Computed values

Crystal  Space group  Case  Theory  Remark  Electron effective mass [m_e]
monoclinic NbAlLu2O7  Cm, no. 8  (001) biaxial strain, ε = +0.8%  DFT (PBEsol)  doubtful  2.69